boron nitride (BN) (F-43m), Si-vacancy pair (Si_B–V_N), q = +2 by DFT-r2SCAN (remark: such values missed their lab check, which had only other elements) -> initial-state B 1s core-level binding-energy shift relative to the perfect crystal, averaged over 3 atoms 2.1 Å from the defect center 1.95 eV